{"formula": "indium zinc oxide (amorphous, 1 In per 2 Zn)", "case": "O atom (bonded to 2 In and 2 Zn; 2.95 Å from the defect) at interstitial H (charge -1; as H on metal; nearest metals Zn at 1.6 Å, In at 2.2 Å, Zn at 2.4 Å, Zn at 3.1 Å and In at 3.3 Å)", "xc": "HSE06 on r2SCAN geometries", "remark": "such values missed their lab check; a learned potential made the glass; usually not the lowest form at this charge", "quadrupole coupling C_Q of ¹⁷O [MHz]": -2.70}
{"formula": "P42/nmc-phase HfO2 whose cation sites are 6.25% Y and whose O sites are 1.56% vacant, the vacancies compensating the dopant", "case": "epitaxially strained to the (001) plane of the polar phase at -3% biaxial strain, in its own lowest-energy orientation, single Hf30Y2O63 SQS", "xc": "PBEsol", "remark": "the same calculation in r2SCAN+rVV10 missed its lab check", "energy relative to the polar Pca21 film [meV per formula unit]": 10.4}
{"formula": "θ-alumina", "sg": "C2/m, No. 12", "case": "F–H defect pair (F_O–H_i), charge -1, spin 1/2, on the O site with 3 Al at a mean 1.83 Å, about C1 symmetry, nucleus: F with 3 Al at 1.88 to 2.02 Å and 1 H at 2.05 Å, part of the defect, 1.93 Å from the atom with the most spin", "xc": "PBEsol on HSE06 geometries", "remark": "this charge is never the stable one", "net spin on the atom (in its Voronoi cell) [electrons]": 0.059}
{"formula": "amorphous HfO2 with 6.7 F atoms/nm²", "case": "surface Hf atom (bonded to 3 O and 3 F, and to F of the adsorbate; 2.7 Å below the adsorbate-free surface's top heavy atom) beside intact adsorbed HF, adsorbed at an areal density of 0.84/nm²", "xc": "PBEsol ΔSCF on r2SCAN+rVV10 geometries", "remark": "its lab check passed, but had no case like this; one small patch, and a learned potential made the glass; the surface is metastable, as it has a lower form; at best metastable, as a reacted form is lower; a bond of the surface opens; less sure for a transition metal in a compound", "core-level Hf 4f7/2 binding-energy shift (relative to the substrate's own line) [eV]": 0.76}
{"formula": "ordered Sc0.125Al0.875N", "sg": "Cm, No. 8", "case": "Pd interstitial (Pd_i), chemically ordered alloy", "xc": "r2SCAN", "remark": "the spin is unsure; a lower state may be missing", "unpaired electrons (charge +4)": 0.0, "unpaired electrons (charge +3)": 1, "unpaired electrons (charge +2)": 2, "unpaired electrons (charge +1)": 1, "unpaired electrons (charge 0)": 0.0, "unpaired electrons (charge -1)": 1}
{"formula": "Ir-Al compound IrAl", "sg": "Pm-3m, No. 221", "case": "randomly distributed substitutional F on Ir sites, Ir-site fraction 12%, overall site fraction 6.1/100, no phonons, direction-averaged", "xc": "r2SCAN + Kubo-Greenwood on PBEsol geometries", "remark": "spin-orbit coupling, which is left out, would probably raise it; many defects may have changed form on relaxing; not fully relaxed", "residual resistivity [μΩ cm]": 141, "residual resistivity per defect concentration [μΩ cm per % of sites]": 23}
{"formula": "silicon", "case": "Sn–Zn defect pair (SnSi–ZnSi), total spin moment of 1 μB in the -1 charge state and 0 μB in the -2 charge state", "xc": "r2SCAN", "remark": "such values missed their lab check", "relaxation energy (charge -1, from the geometry of charge -2) [eV]": 0.11, "Huang Rhys factor (charge -1, from the geometry of charge -2)": 4.9, "effective phonon energy (charge -1, along the -1/-2 configuration coordinate) [meV]": 22, "relaxation energy (charge -2, from the geometry of charge -1) [eV]": 0.12, "Huang Rhys factor (charge -2, from the geometry of charge -1)": 4.8, "effective phonon energy (charge -2, along the -1/-2 configuration coordinate) [meV]": 24}
{"formula": "TS2 (Si(OH)3-N(CH3)SiH3 + H3PO4, Si–N cleavage, SiCN cluster model, aq.)", "case": "3 further explicit waters, etchant at 1 mol/L, associative path; at this point: Si-N breaks", "xc": "B3LYP-D4/C-PCM", "remark": "a structure keeps a stray imaginary mode", "Si-N distance (bond to the leaving group) [Å]": 2.437, "magnitude of the imaginary frequency [cm-1]": 134}
{"formula": "iridium", "sg": "Fm-3m, No. 225", "case": "freestanding (111) thin film (t = 5.12 nm), 23-layer slab at 300 K, current in the [1-21] direction", "xc": "RPBE on rescaled r2SCAN geometries", "remark": "not checked against measurements", "ballistic conductance per width [G₀/nm]": 110, "ballistic conductance per cross-sectional area [×10¹⁵ S/m²]": 1.65, "ratio to the bulk's ballistic conductance per area": 0.835, "ratio to the bulk's conductivity (at the same constant relaxation time)": 0.747}
{"formula": "clean (10-10) surface of GaN", "case": "O atom (bonded to O, and to Ga of the surface) of intact adsorbed O3, adsorbed at an areal density of 1.01/nm²", "xc": "PBEsol ΔSCF on r2SCAN+rVV10 geometries", "remark": "not checked against measurements; at best metastable, as a reacted form is lower; less sure, as electrons probably drifted into a level that the hole pulls down", "core-level O 1s binding-energy shift (relative to O bonded to O in gaseous O3) [eV]": -5.05}
{"formula": "clean tungsten (110) surface", "case": "ordered monolayer of the phosphonic acid C11H23O3P (R-PO(OH)2 → RPO3H* + ½ H2, R = undec-10-enyl), 4.72 molecules/nm², 1 per cell", "xc": "optB88-vdW on rev-vdW-DF2 geometries", "remark": "not checked against measurements; noisy by about 0.05 eV", "work function of the uncoated surface [eV]": 5.07}
{"formula": "a-In–Ga–Zn–O with cation ratio In:Ga:Zn = 1:4:1", "case": "O atom (neighbours Ga at 1.81 Å (which has 4 O), Zn at 1.93 Å (4 O), Ga at 2.02 Å (4 O); 2.62 Å from the defect) at interstitial H (charge -1; as H on metal; nearest metals Ga at 1.6 Å, Zn at 2.7 Å, Ga at 3.1 Å, Ga at 3.2 Å and Zn at 3.3 Å)", "xc": "LAK ΔSCF on r2SCAN geometries", "remark": "not checked against measurements; a learned potential made the glass; usually not the lowest form at this charge; without the cell's charged background, about 0.2 eV higher per unit of positive charge", "core-level O 1s binding-energy shift (relative to its element's mean in the defect-free film) [eV]": -0.52}
{"formula": "diamond(100)-(2×1), with one H on each dimer atom, after replacing 4.0 H per nm² by Cl", "case": "1.01 nm² cell", "xc": "r2SCAN+rVV10", "remark": "from a provisional projection", "mean ICOHP of the intact back bonds to C before the modification (surface C bonded to 1 Cl of the added atoms) [eV]": -10.07, "mean ICOHP of the intact back bonds to C after the modification (surface C bonded to 1 Cl of the added atoms) [eV]": -10.20}
{"formula": "GaSb (F-43m) with Ge on 6.25% of the Ga sites (1.1×10²¹ cm⁻³)", "case": "periodic array of neutral dopants, at the undoped r2SCAN+rVV10 lattice, no spin-orbit coupling", "xc": "LAK on r2SCAN geometries", "remark": "not checked against measurements", "energy of the conduction valley at L relative to the band edge (undoped host) [eV]": 0.132, "change on doping in the energy of the conduction valley at L relative to the band edge [eV]": 0.153, "energy of the conduction valley at 0.81 of the way from Γ to X relative to the band edge (undoped host) [eV]": 0.467, "change on doping in the energy of the conduction valley at 0.81 of the way from Γ to X relative to the band edge [eV]": 0.099}
{"formula": "rutile tin dioxide", "sg": "P4_2/mnm, No. 136", "case": "substitutional Zn impurity at the Sn site (ZnSn), total spin moment of 2 μB in the 0 charge state and 1 μB in the -1 charge state", "xc": "HISS + one-dimensional multiphonon theory with HSE06 coupling", "remark": "the same atoms are lower as another defect; other routes probably dominate; depends on where the coupling is taken; such values missed their lab check badly, and real capture can be far faster", "direct multiphonon capture cross-section at 300 K (electron capture at charge 0) [cm²]": 2e-18}
{"formula": "Zr diffusion along the coincidence interface of Rh(111) with Ti-terminated TiN(111)", "case": "matched at 16:13 surface cells, rotated by 13.9°, TiN strained by -0.4% and -0.4%", "xc": "r2SCAN", "remark": "this method missed its lab check; an idealized interface; metastable, as the host can rebuild around the defect", "activation energy including any defect formation (along [-101]) [eV]": 3.10, "activation energy including any defect formation (along [1-21]) [eV]": 3.10, "activation energy in the easiest direction minus the bulk's [eV]": -0.36, "activation energy in the easiest direction minus the bulk's, plus the segregation energy [eV]": -0.31}